compound  space group  method  correction by AFQMC to the cohesive energy [eV per atom]
Mg5SeS4  I4/mmm  AFQMC on cohesion (against r2SCAN)  0.02